Relaxed structures from a DFT study of P on Nb's site at the 1/2⟨111⟩ screw dislocation in Nb (Im-3m)

They can include metastable forms and reference structures, such as a clean host or a free molecule. Learned potentials proposed many of the starting structures, and made any amorphous part.

The defect in the dipole's cell (Nb404P), relaxed in PBEsol with the first 210 atoms held:
405
Lattice="20.0833 -20.8592 1.4861 20.0833 20.8592 -1.4861 0 0 8.5031" pbc="T T T"
Nb 20.99 17.399 -1.175
Nb 27.617 10.427 -0.593
Nb 15.645 8.146 -0.403
Nb 23.69 12.772 -0.394
Nb 19.699 5.807 -0.261
Nb 19.711 10.424 -0.332
Nb 19.703 15.042 -0.294
Nb 15.62 3.591 -0.241
Nb 6.013 5.881 -0.106
Nb 15.473 -1.025 0.122
Nb 10.142 3.651 0.221
Nb 4.822 -1.022 0.353
Nb 26.31 12.783 0.428
Nb 14.277 5.873 0.534
Nb 11.457 -8.085 0.644
Nb 11.462 -3.385 0.558
Nb 18.362 8.129 0.621
Nb 22.372 10.425 0.586
Nb 18.365 12.718 0.604
Nb 22.359 15.099 0.624
Nb 8.775 1.329 0.714
Nb 4.669 3.598 0.686
Nb 18.316 3.533 0.764
Nb 7.535 -5.726 0.917
Nb 14.212 1.311 0.86
Nb 8.76 5.883 1.038
Nb 3.562 -3.392 1.203
Nb 7.447 -1.036 1.178
Nb 18.022 -15.104 1.255
Nb 22.016 -12.722 1.275
Nb 18.009 -10.43 1.293
Nb 14.088 -3.372 1.294
Nb 12.903 8.155 1.34
Nb 14.072 -8.076 1.438
Nb 25.001 10.426 1.438
Nb 3.401 1.272 1.47
Nb 12.898 3.611 1.486
Nb 17.011 10.423 1.508
Nb 24.991 15.132 1.475
Nb 17.003 5.857 1.586
Nb 21.045 8.102 1.573
Nb 21.047 12.747 1.558
Nb 10.149 -10.432 1.682
Nb 10.148 -5.739 1.67
Nb 10.145 -1.034 1.655
Nb 20.99 17.399 1.659
Nb 16.892 1.268 1.823
Nb 7.389 3.617 1.793
Nb 20.809 -19.681 2.008
Nb 6.207 -3.37 2.03
Nb 16.736 -3.391 2.119
Nb 12.847 -1.041 2.131
Nb 20.678 -15.047 2.173
Nb 20.67 -10.429 2.211
Nb 11.53 5.879 2.225
Nb 27.617 10.427 2.242
Nb 16.691 -12.777 2.273
Nb 24.733 -12.705 2.3
Nb 16.692 -8.084 2.259
Nb 2.158 -1.094 2.29
Nb 12.761 -5.727 2.421
Nb 6.077 1.315 2.434
Nb 15.645 8.146 2.431
Nb 23.69 12.772 2.44
Nb 12.764 -10.432 2.472
Nb 19.711 10.424 2.502
Nb 19.703 15.042 2.541
Nb 11.511 1.324 2.578
Nb 15.62 3.591 2.593
Nb 19.699 5.807 2.573
Nb 8.84 -8.084 2.707
Nb 6.013 5.881 2.729
Nb 8.831 -3.384 2.768
Nb 15.473 -1.025 2.956
Nb 19.392 -17.403 3.054
Nb 10.142 3.651 3.055
Nb 23.371 -14.994 3.162
Nb 19.334 -12.752 3.156
Nb 15.388 -5.726 3.211
Nb 4.822 -1.022 3.187
Nb 15.38 -10.431 3.275
Nb 26.31 12.783 3.262
Nb 11.462 -3.385 3.392
Nb 14.277 5.873 3.369
Nb 22.372 10.425 3.42
Nb 18.365 12.718 3.439
Nb 11.457 -8.085 3.478
Nb 8.775 1.329 3.548
Nb 4.669 3.598 3.52
Nb 18.362 8.129 3.456
Nb 22.359 15.099 3.459
Nb 18.316 3.533 3.599
Nb 14.212 1.311 3.694
Nb 7.535 -5.726 3.752
Nb 8.76 5.883 3.872
Nb 22.059 -17.322 4
Nb 3.562 -3.392 4.038
Nb 7.447 -1.036 4.012
Nb 18.022 -15.104 4.089
Nb 22.016 -12.722 4.109
Nb 18.009 -10.43 4.128
Nb 14.088 -3.372 4.128
Nb 12.903 8.155 4.175
Nb 14.072 -8.076 4.272
Nb 3.401 1.272 4.305
Nb 12.898 3.611 4.321
Nb 17.011 10.423 4.342
Nb 25.001 10.426 4.272
Nb 24.991 15.132 4.309
Nb 17.003 5.857 4.421
Nb 21.044 8.102 4.407
Nb 21.047 12.747 4.392
Nb 10.149 -10.432 4.517
Nb 10.148 -5.739 4.504
Nb 10.145 -1.034 4.489
Nb 20.99 17.399 4.494
Nb 7.389 3.617 4.627
Nb 16.892 1.268 4.657
Nb 20.809 -19.681 4.843
Nb 6.207 -3.37 4.864
Nb 20.678 -15.047 5.007
Nb 20.67 -10.429 5.046
Nb 16.736 -3.391 4.953
Nb 12.847 -1.041 4.966
Nb 16.691 -12.777 5.107
Nb 24.733 -12.705 5.135
Nb 16.692 -8.084 5.093
Nb 2.158 -1.094 5.124
Nb 11.53 5.879 5.059
Nb 27.617 10.427 5.076
Nb 12.764 -10.432 5.306
Nb 12.761 -5.727 5.255
Nb 6.077 1.315 5.268
Nb 15.645 8.146 5.265
Nb 19.711 10.424 5.336
Nb 23.69 12.772 5.275
Nb 11.511 1.324 5.412
Nb 15.62 3.591 5.428
Nb 19.699 5.807 5.407
Nb 19.703 15.042 5.375
Nb 8.84 -8.084 5.541
Nb 8.831 -3.384 5.602
Nb 6.013 5.881 5.563
Nb 15.473 -1.025 5.79
Nb 19.392 -17.404 5.888
Nb 10.142 3.651 5.89
Nb 23.371 -14.994 5.996
Nb 19.334 -12.752 5.99
Nb 15.388 -5.726 6.045
Nb 4.822 -1.022 6.022
Nb 15.38 -10.431 6.11
Nb 26.31 12.783 6.096
Nb 11.462 -3.385 6.226
Nb 14.277 5.873 6.203
Nb 11.457 -8.085 6.313
Nb 18.362 8.129 6.29
Nb 22.372 10.425 6.254
Nb 18.365 12.718 6.273
Nb 22.359 15.099 6.293
Nb 8.775 1.329 6.382
Nb 18.316 3.533 6.433
Nb 4.669 3.598 6.355
Nb 14.212 1.311 6.529
Nb 7.535 -5.726 6.586
Nb 8.76 5.883 6.706
Nb 22.059 -17.322 6.834
Nb 7.447 -1.036 6.847
Nb 18.022 -15.104 6.923
Nb 22.016 -12.722 6.943
Nb 3.562 -3.392 6.872
Nb 18.009 -10.43 6.962
Nb 14.088 -3.372 6.962
Nb 12.903 8.155 7.009
Nb 14.072 -8.075 7.106
Nb 3.401 1.272 7.139
Nb 25.001 10.426 7.107
Nb 24.991 15.132 7.143
Nb 12.898 3.611 7.155
Nb 21.045 8.102 7.242
Nb 17.011 10.423 7.177
Nb 21.047 12.747 7.226
Nb 10.148 -5.739 7.339
Nb 10.145 -1.034 7.324
Nb 17.003 5.857 7.255
Nb 10.149 -10.432 7.351
Nb 16.892 1.268 7.491
Nb 7.389 3.617 7.461
Nb 20.809 -19.681 7.677
Nb 6.207 -3.37 7.699
Nb 20.678 -15.047 7.841
Nb 16.736 -3.391 7.787
Nb 12.847 -1.041 7.8
Nb 16.691 -12.777 7.942
Nb 20.67 -10.429 7.88
Nb 16.692 -8.084 7.927
Nb 11.53 5.879 7.894
Nb 24.733 -12.705 7.969
Nb 2.158 -1.094 7.958
Nb 12.764 -10.432 8.14
Nb 12.761 -5.727 8.089
Nb 6.077 1.315 8.103
Nb 11.511 1.324 8.247
Nb 8.84 -8.084 8.375
Nb 8.831 -3.384 8.437
Nb 19.392 -17.403 8.723
Nb 23.371 -14.994 8.831
Nb 19.334 -12.752 8.824
Nb 15.38 -10.431 8.944
Nb 15.388 -5.726 8.88
Nb 22.059 -17.322 9.669
Nb 11.528 10.425 -0.635
Nb 23.688 8.084 -0.389
Nb 15.651 12.701 -0.408
Nb 34.168 3.35 -0.166
Nb 19.576 1.176 -0.078
Nb 19.567 19.676 -0.121
Nb 30.2 0.916 0.113
Nb 30.23 5.711 0.172
Nb 10.148 8.157 0.213
Nb 27.508 -3.641 0.445
Nb 36.974 -1.27 0.427
Nb 26.309 8.071 0.427
Nb 26.3 3.373 0.514
Nb 14.279 10.423 0.458
Nb 22.359 5.755 0.637
Nb 32.882 1.027 0.694
Nb 36.816 3.384 0.674
Nb 18.315 17.319 0.724
Nb 22.263 1.082 0.827
Nb 31.633 -5.895 0.899
Nb 32.842 5.704 0.935
Nb 26.208 -1.315 0.978
Nb 18.146 -1.094 1.012
Nb 22.083 -3.534 1.111
Nb 18.025 -5.756 1.226
Nb 35.699 -3.598 1.226
Nb 28.919 3.316 1.21
Nb 28.925 8.075 1.216
Nb 22.02 -8.13 1.266
Nb 31.689 -1.334 1.337
Nb 14.07 -12.792 1.443
Nb 26.107 -10.426 1.444
Nb 26.099 -5.903 1.404
Nb 12.919 12.686 1.363
Nb 35.552 1.019 1.535
Nb 24.995 5.728 1.471
Nb 17.007 14.99 1.57
Nb 30.242 -8.162 1.72
Nb 24.934 1.023 1.681
Nb 20.995 3.45 1.688
Nb 30.31 -3.728 1.864
Nb 28.945 -1.372 1.915
Nb 20.825 -1.187 1.929
Nb 31.542 3.364 1.895
Nb 34.373 -5.894 2.025
Nb 31.54 8.068 1.993
Nb 20.688 -5.809 2.144
Nb 24.81 -3.582 2.119
Nb 27.616 5.72 2.244
Nb 11.532 10.421 2.2
Nb 24.742 -8.144 2.308
Nb 34.306 -1.321 2.339
Nb 27.576 1.023 2.423
Nb 38.22 1.091 2.431
Nb 23.687 8.084 2.444
Nb 15.656 12.695 2.428
Nb 23.651 3.394 2.549
Nb 28.86 -10.43 2.558
Nb 28.855 -5.895 2.58
Nb 34.174 3.356 2.671
Nb 19.567 19.674 2.714
Nb 19.577 1.176 2.754
Nb 23.518 -1.272 2.855
Nb 30.241 0.998 2.942
Nb 33.007 -3.639 3.028
Nb 19.402 -3.458 3.001
Nb 30.226 5.726 2.999
Nb 10.149 8.156 3.048
Nb 19.339 -8.106 3.142
Nb 23.39 -5.845 3.142
Nb 15.387 -15.142 3.229
Nb 23.371 -10.424 3.214
Nb 27.539 -3.575 3.273
Nb 36.967 -1.274 3.263
Nb 26.288 3.381 3.339
Nb 26.309 8.08 3.26
Nb 14.281 10.419 3.297
Nb 27.475 -12.696 3.399
Nb 27.489 -8.149 3.416
Nb 32.914 1.018 3.531
Nb 36.823 3.388 3.51
Nb 22.354 5.758 3.471
Nb 18.31 17.32 3.562
Nb 22.256 1.09 3.662
Nb 31.631 -5.896 3.763
Nb 26.236 -1.289 3.817
Nb 18.144 -1.095 3.845
Nb 32.844 5.708 3.777
Nb 22.087 -3.538 3.941
Nb 28.925 8.077 4.05
Nb 22.023 -8.128 4.103
Nb 18.027 -5.757 4.06
Nb 35.698 -3.608 4.073
Nb 31.581 -1.309 4.122
Nb 28.914 3.404 4.051
Nb 26.121 -5.858 4.222
Nb 12.913 12.698 4.19
Nb 14.069 -12.793 4.277
Nb 26.107 -10.42 4.283
Nb 24.99 5.736 4.299
Nb 35.554 1.02 4.369
Nb 17.003 14.992 4.405
Nb 24.9 1.031 4.509
Nb 20.989 3.454 4.522
Nb 30.245 -8.154 4.558
Nb 30.246 -3.609 4.658
Nb 31.549 3.381 4.722
Nb 20.823 -1.185 4.759
Nb 31.541 8.073 4.83
Nb 34.362 -5.888 4.868
Nb 20.689 -5.81 4.975
Nb 24.801 -3.564 4.964
Nb 11.531 10.427 5.033
Nb 24.742 -8.139 5.141
Nb 27.617 5.732 5.088
Nb 34.287 -1.32 5.166
Nb 28.874 -1.236 5.19
Nb 27.51 1.134 5.216
Nb 38.219 1.088 5.268
Nb 23.688 8.081 5.281
Nb 15.648 12.701 5.26
Nb 28.861 -10.421 5.392
Nb 28.866 -5.859 5.407
Nb 23.646 3.394 5.388
Nb 34.173 3.357 5.506
Nb 19.568 19.675 5.548
Nb 19.575 1.177 5.591
Nb 23.474 -1.264 5.678
Nb 30.276 1.105 5.725
Nb 19.399 -3.459 5.838
Nb 30.233 5.722 5.847
Nb 32.934 -3.587 5.871
Nb 10.148 8.157 5.881
Nb 23.374 -10.423 6.046
Nb 19.338 -8.106 5.976
Nb 23.391 -5.852 5.973
Nb 15.39 -15.142 6.065
Nb 27.505 -3.582 6.113
Nb 36.964 -1.272 6.105
Nb 26.312 8.074 6.096
Nb 14.282 10.42 6.127
Nb 27.476 -12.694 6.232
Nb 26.29 3.384 6.199
Nb 27.486 -8.138 6.251
Nb 36.816 3.384 6.345
Nb 22.356 5.753 6.307
Nb 32.906 0.989 6.369
Nb 18.314 17.32 6.395
Nb 22.25 1.085 6.5
Nb 31.628 -5.877 6.586
Nb 26.167 -1.284 6.649
Nb 32.848 5.714 6.612
Nb 18.144 -1.095 6.68
Nb 22.074 -3.538 6.776
Nb 22.018 -8.133 6.934
Nb 18.026 -5.757 6.895
Nb 35.688 -3.594 6.9
Nb 28.917 3.36 6.912
Nb 28.93 8.076 6.888
Nb 31.498 -1.301 6.954
Nb 12.909 12.7 7.027
Nb 14.07 -12.793 7.112
Nb 26.107 -10.423 7.112
Nb 26.118 -5.854 7.062
Nb 24.997 5.72 7.138
Nb 35.545 1.019 7.208
Nb 17.007 14.997 7.236
Nb 30.24 -8.145 7.389
Nb 24.921 1.042 7.361
Nb 20.99 3.452 7.359
Nb 30.174 -3.534 7.535
Nb 20.82 -1.187 7.604
Nb 31.535 3.347 7.58
Nb 34.366 -5.878 7.692
Nb 31.542 8.073 7.663
Nb 20.688 -5.81 7.811
Nb 24.753 -3.602 7.794
P 28.522 -1.514 7.801
Nb 27.625 5.721 7.924
Nb 24.738 -8.146 7.967
Nb 34.271 -1.318 7.987
Nb 27.601 0.926 8.049
Nb 38.221 1.089 8.101
Nb 28.859 -10.427 8.224
Nb 28.875 -5.881 8.23
Nb 23.657 3.385 8.222
Nb 23.52 -1.275 8.52
Nb 32.971 -3.611 8.67
Nb 19.397 -3.459 8.673
Nb 19.338 -8.106 8.811
Nb 23.383 -5.858 8.811
Nb 15.388 -15.141 8.898
Nb 23.372 -10.424 8.881
Nb 27.474 -12.696 9.066
Nb 27.482 -8.154 9.081

The defect in the dipole's cell (Nb404P), relaxed in PBEsol with the first 222 atoms held:
405
Lattice="20.0833 -20.8592 1.4861 20.0833 20.8592 -1.4861 0 0 8.5031" pbc="T T T"
Nb 20.99 17.399 -1.175
Nb 11.526 10.426 -0.655
Nb 15.645 8.146 -0.403
Nb 23.69 12.772 -0.394
Nb 19.699 5.807 -0.261
Nb 19.711 10.424 -0.332
Nb 19.703 15.042 -0.294
Nb 15.62 3.591 -0.241
Nb 6.013 5.881 -0.106
Nb 15.473 -1.025 0.122
Nb 10.142 3.651 0.221
Nb 10.147 8.156 0.206
Nb 4.822 -1.022 0.353
Nb 26.31 12.783 0.428
Nb 14.277 5.873 0.534
Nb 14.278 10.423 0.451
Nb 11.457 -8.085 0.644
Nb 11.462 -3.385 0.558
Nb 18.362 8.129 0.621
Nb 22.372 10.425 0.586
Nb 18.365 12.718 0.604
Nb 22.359 15.099 0.624
Nb 8.775 1.329 0.714
Nb 4.669 3.598 0.686
Nb 18.316 3.533 0.764
Nb 7.535 -5.726 0.917
Nb 14.212 1.311 0.86
Nb 18.139 -1.093 1.017
Nb 8.76 5.883 1.038
Nb 18.024 -5.757 1.225
Nb 3.562 -3.392 1.203
Nb 7.447 -1.036 1.178
Nb 22.016 -12.722 1.275
Nb 18.009 -10.43 1.293
Nb 22.019 -8.134 1.258
Nb 14.088 -3.372 1.294
Nb 12.903 8.155 1.34
Nb 26.103 -10.428 1.428
Nb 14.072 -8.076 1.438
Nb 3.401 1.272 1.47
Nb 12.898 3.611 1.486
Nb 17.011 10.423 1.508
Nb 24.991 15.132 1.475
Nb 17.003 5.857 1.586
Nb 21.045 8.102 1.573
Nb 21.047 12.747 1.558
Nb 10.148 -5.739 1.67
Nb 10.145 -1.034 1.655
Nb 20.99 17.399 1.659
Nb 16.892 1.268 1.823
Nb 7.389 3.617 1.793
Nb 6.207 -3.37 2.03
Nb 20.682 -5.812 2.14
Nb 16.736 -3.391 2.119
Nb 12.847 -1.041 2.131
Nb 20.678 -15.047 2.173
Nb 20.67 -10.429 2.211
Nb 11.53 5.879 2.225
Nb 11.526 10.426 2.18
Nb 24.733 -12.705 2.3
Nb 16.692 -8.084 2.259
Nb 2.158 -1.094 2.29
Nb 12.761 -5.727 2.421
Nb 6.077 1.315 2.434
Nb 15.645 8.146 2.431
Nb 23.69 12.772 2.44
Nb 28.855 -10.43 2.534
Nb 19.711 10.424 2.502
Nb 19.703 15.042 2.541
Nb 11.511 1.324 2.578
Nb 15.62 3.591 2.593
Nb 19.699 5.807 2.573
Nb 8.84 -8.084 2.707
Nb 6.013 5.881 2.729
Nb 8.831 -3.384 2.768
Nb 19.394 -3.457 3.008
Nb 15.473 -1.025 2.956
Nb 10.147 8.156 3.04
Nb 19.336 -8.107 3.14
Nb 10.142 3.651 3.055
Nb 23.371 -14.994 3.162
Nb 19.334 -12.752 3.156
Nb 23.37 -10.428 3.205
Nb 15.388 -5.726 3.211
Nb 4.822 -1.022 3.187
Nb 14.278 10.423 3.285
Nb 26.31 12.783 3.262
Nb 27.473 -12.699 3.39
Nb 11.462 -3.385 3.392
Nb 14.277 5.873 3.369
Nb 22.372 10.425 3.42
Nb 18.365 12.718 3.439
Nb 11.457 -8.085 3.478
Nb 8.775 1.329 3.548
Nb 4.669 3.598 3.52
Nb 18.362 8.129 3.456
Nb 22.359 15.099 3.459
Nb 18.316 3.533 3.599
Nb 14.212 1.311 3.694
Nb 7.535 -5.726 3.752
Nb 18.139 -1.093 3.851
Nb 8.76 5.883 3.872
Nb 22.059 -17.322 4
Nb 3.562 -3.392 4.038
Nb 7.447 -1.036 4.012
Nb 22.016 -12.722 4.109
Nb 18.009 -10.43 4.128
Nb 22.019 -8.134 4.092
Nb 18.024 -5.757 4.059
Nb 14.088 -3.372 4.128
Nb 12.903 8.155 4.175
Nb 26.103 -10.428 4.262
Nb 14.072 -8.076 4.272
Nb 3.401 1.272 4.305
Nb 12.898 3.611 4.321
Nb 17.011 10.423 4.342
Nb 24.991 15.132 4.309
Nb 17.003 5.857 4.421
Nb 21.044 8.102 4.407
Nb 21.047 12.747 4.392
Nb 10.148 -5.739 4.504
Nb 10.145 -1.034 4.489
Nb 20.99 17.399 4.494
Nb 7.389 3.617 4.627
Nb 16.892 1.268 4.657
Nb 6.207 -3.37 4.864
Nb 20.678 -15.047 5.007
Nb 20.67 -10.429 5.046
Nb 20.682 -5.812 4.975
Nb 16.736 -3.391 4.953
Nb 12.847 -1.041 4.966
Nb 11.526 10.426 5.014
Nb 24.733 -12.705 5.135
Nb 16.692 -8.084 5.093
Nb 2.158 -1.094 5.124
Nb 11.53 5.879 5.059
Nb 12.761 -5.727 5.255
Nb 6.077 1.315 5.268
Nb 15.645 8.146 5.265
Nb 19.711 10.424 5.336
Nb 23.69 12.772 5.275
Nb 28.855 -10.43 5.368
Nb 11.511 1.324 5.412
Nb 15.62 3.591 5.428
Nb 19.699 5.807 5.407
Nb 19.703 15.042 5.375
Nb 8.84 -8.084 5.541
Nb 8.831 -3.384 5.602
Nb 6.013 5.881 5.563
Nb 19.394 -3.457 5.843
Nb 15.473 -1.025 5.79
Nb 10.142 3.651 5.89
Nb 10.147 8.156 5.874
Nb 23.371 -14.994 5.996
Nb 19.334 -12.752 5.99
Nb 23.37 -10.427 6.039
Nb 19.336 -8.107 5.975
Nb 15.388 -5.726 6.045
Nb 4.822 -1.022 6.022
Nb 14.278 10.423 6.12
Nb 26.31 12.783 6.096
Nb 27.473 -12.699 6.225
Nb 11.462 -3.385 6.226
Nb 14.277 5.873 6.203
Nb 11.457 -8.085 6.313
Nb 18.362 8.129 6.29
Nb 22.372 10.425 6.254
Nb 18.365 12.718 6.273
Nb 22.359 15.099 6.293
Nb 8.775 1.329 6.382
Nb 18.316 3.533 6.433
Nb 4.669 3.598 6.355
Nb 14.212 1.311 6.529
Nb 7.535 -5.726 6.586
Nb 18.139 -1.093 6.686
Nb 8.76 5.883 6.706
Nb 22.059 -17.322 6.834
Nb 7.447 -1.036 6.847
Nb 22.016 -12.722 6.943
Nb 22.019 -8.134 6.926
Nb 18.024 -5.757 6.894
Nb 3.562 -3.392 6.872
Nb 18.009 -10.43 6.962
Nb 14.088 -3.372 6.962
Nb 12.903 8.155 7.009
Nb 26.103 -10.428 7.097
Nb 14.072 -8.075 7.106
Nb 3.401 1.272 7.139
Nb 24.991 15.132 7.143
Nb 12.898 3.611 7.155
Nb 21.045 8.102 7.242
Nb 17.011 10.423 7.177
Nb 21.047 12.747 7.226
Nb 10.148 -5.739 7.339
Nb 10.145 -1.034 7.324
Nb 17.003 5.857 7.255
Nb 16.892 1.268 7.491
Nb 7.389 3.617 7.461
Nb 6.207 -3.37 7.699
Nb 20.678 -15.047 7.841
Nb 20.682 -5.812 7.809
Nb 16.736 -3.391 7.787
Nb 12.847 -1.041 7.8
Nb 20.67 -10.429 7.88
Nb 16.692 -8.084 7.927
Nb 11.53 5.879 7.894
Nb 24.733 -12.705 7.969
Nb 2.158 -1.094 7.958
Nb 12.761 -5.727 8.089
Nb 6.077 1.315 8.103
Nb 28.855 -10.43 8.202
Nb 11.511 1.324 8.247
Nb 8.84 -8.084 8.375
Nb 8.831 -3.384 8.437
Nb 19.394 -3.457 8.677
Nb 23.371 -14.994 8.831
Nb 19.334 -12.752 8.824
Nb 19.336 -8.107 8.809
Nb 23.37 -10.427 8.874
Nb 15.388 -5.726 8.88
Nb 27.473 -12.699 9.059
Nb 22.059 -17.322 9.669
Nb 27.619 10.427 -0.589
Nb 23.692 8.076 -0.371
Nb 15.647 12.704 -0.429
Nb 34.186 3.345 -0.218
Nb 23.651 3.378 -0.2
Nb 27.664 1.035 -0.051
Nb 19.565 1.177 -0.059
Nb 19.574 19.676 -0.143
Nb 23.495 -1.274 0.092
P 30.234 1.418 0.213
Nb 30.235 5.749 0.206
Nb 27.504 -3.585 0.426
Nb 36.976 -1.277 0.373
Nb 32.803 1.027 0.496
Nb 26.314 8.068 0.45
Nb 36.814 3.377 0.634
Nb 26.281 3.349 0.65
Nb 22.359 5.75 0.667
Nb 18.317 17.321 0.695
Nb 31.613 -5.871 0.828
Nb 22.244 1.084 0.895
Nb 32.834 5.7 0.918
Nb 22.071 -3.54 1.131
Nb 26.189 -1.302 1.094
Nb 31.532 -1.242 1.067
Nb 18.021 -15.107 1.24
Nb 35.694 -3.586 1.156
Nb 28.927 8.077 1.242
Nb 12.906 12.7 1.314
Nb 14.068 -12.793 1.44
Nb 26.111 -5.875 1.363
Nb 28.891 3.37 1.358
Nb 25.004 10.424 1.442
Nb 35.56 1.011 1.456
Nb 24.996 5.717 1.532
Nb 17 14.998 1.538
Nb 10.15 -10.439 1.681
Nb 30.235 -8.153 1.673
Nb 30.261 -3.608 1.654
Nb 20.986 3.452 1.72
Nb 24.893 1.015 1.812
Nb 31.531 3.351 1.9
Nb 20.814 -19.682 2
Nb 34.357 -5.874 1.958
Nb 20.81 -1.186 1.959
Nb 31.539 8.065 1.999
Nb 24.773 -3.588 2.152
Nb 34.251 -1.284 2.171
Nb 27.62 10.424 2.246
Nb 16.689 -12.782 2.263
Nb 24.74 -8.145 2.291
Nb 28.827 -1.397 2.299
Nb 27.604 5.74 2.338
Nb 38.227 1.085 2.392
Nb 15.646 12.705 2.403
Nb 12.764 -10.433 2.467
Nb 28.855 -5.878 2.5
Nb 23.69 8.077 2.464
Nb 34.163 3.342 2.607
Nb 23.638 3.382 2.634
Nb 19.582 19.672 2.69
Nb 27.435 1.013 2.783
Nb 30.159 0.986 2.828
Nb 19.568 1.176 2.775
Nb 32.982 -3.604 2.871
Nb 23.48 -1.274 2.93
Nb 19.394 -17.407 3.039
Nb 30.224 5.69 3.036
Nb 23.383 -5.859 3.138
Nb 15.376 -15.152 3.204
Nb 36.982 -1.268 3.194
Nb 15.378 -10.436 3.271
Nb 27.483 -3.613 3.285
Nb 26.313 8.065 3.295
Nb 27.483 -8.156 3.381
Nb 32.894 1.004 3.372
Nb 26.28 3.372 3.5
Nb 36.823 3.378 3.466
Nb 22.356 5.751 3.504
Nb 18.319 17.32 3.529
Nb 31.616 -5.882 3.666
Nb 22.229 1.084 3.734
Nb 32.837 5.7 3.759
Nb 31.576 -1.316 3.899
Nb 35.709 -3.587 3.983
Nb 22.068 -3.536 3.968
Nb 26.145 -1.319 3.957
Nb 18.018 -15.111 4.072
Nb 28.933 8.065 4.076
Nb 26.114 -5.87 4.199
Nb 28.927 3.316 4.187
Nb 12.904 12.698 4.15
Nb 14.066 -12.797 4.268
Nb 35.572 1.017 4.276
Nb 25.005 10.423 4.277
Nb 24.996 5.709 4.369
Nb 17.005 14.993 4.376
Nb 10.151 -10.438 4.518
Nb 30.235 -8.161 4.508
Nb 30.24 -3.63 4.494
Nb 20.981 3.452 4.555
Nb 24.894 1.02 4.674
Nb 31.541 3.315 4.741
Nb 20.815 -19.681 4.833
Nb 34.359 -5.877 4.8
Nb 20.802 -1.186 4.795
Nb 31.535 8.063 4.831
Nb 24.765 -3.58 5
Nb 34.327 -1.324 5.01
Nb 16.687 -12.783 5.094
Nb 24.739 -8.146 5.126
Nb 28.902 -1.315 5.081
Nb 27.62 10.422 5.082
Nb 38.238 1.085 5.221
Nb 27.631 5.703 5.16
Nb 15.644 12.705 5.239
Nb 12.762 -10.438 5.298
Nb 28.857 -5.878 5.335
Nb 23.693 8.074 5.301
Nb 34.186 3.368 5.435
Nb 23.641 3.378 5.473
Nb 19.574 19.672 5.526
Nb 27.57 1.008 5.576
Nb 19.565 1.178 5.612
Nb 32.994 -3.62 5.7
Nb 23.488 -1.266 5.773
Nb 19.399 -17.405 5.873
Nb 30.244 5.69 5.879
Nb 15.386 -15.151 6.038
Nb 23.389 -5.853 5.975
Nb 36.991 -1.276 6.037
Nb 15.377 -10.435 6.104
Nb 27.493 -3.598 6.113
Nb 30.314 0.99 6.098
Nb 26.316 8.063 6.126
Nb 27.48 -8.153 6.217
Nb 33.035 1.007 6.165
Nb 26.303 3.347 6.327
Nb 36.826 3.382 6.304
Nb 22.361 5.745 6.338
Nb 18.316 17.315 6.366
Nb 31.617 -5.88 6.501
Nb 22.238 1.084 6.562
Nb 32.863 5.737 6.58
Nb 31.651 -1.394 6.682
Nb 35.703 -3.595 6.831
Nb 22.07 -3.534 6.802
Nb 26.225 -1.28 6.798
Nb 18.023 -15.106 6.907
Nb 28.928 8.066 6.908
Nb 26.116 -5.865 7.041
Nb 28.936 3.354 7.028
Nb 12.906 12.699 6.983
Nb 14.069 -12.795 7.099
Nb 35.575 1.013 7.141
Nb 25.004 10.422 7.11
Nb 25.006 5.708 7.204
Nb 17.005 14.994 7.207
Nb 10.149 -10.438 7.348
Nb 30.234 -8.153 7.343
Nb 30.216 -3.605 7.332
Nb 20.985 3.45 7.39
Nb 24.908 1.013 7.496
Nb 34.362 -5.882 7.636
Nb 20.81 -1.182 7.629
Nb 31.576 3.368 7.573
Nb 20.811 -19.681 7.67
Nb 31.542 8.075 7.664
Nb 24.78 -3.579 7.826
Nb 16.691 -12.78 7.931
Nb 34.286 -1.306 7.873
Nb 28.953 -1.23 7.91
Nb 24.738 -8.147 7.959
Nb 27.634 5.703 8
Nb 12.762 -10.436 8.134
Nb 38.222 1.084 8.059
Nb 28.86 -5.868 8.171
Nb 32.974 -3.591 8.557
Nb 19.394 -17.404 8.708
Nb 23.383 -5.858 8.809
Nb 15.387 -15.143 8.876
Nb 15.378 -10.435 8.939
Nb 27.48 -8.155 9.051
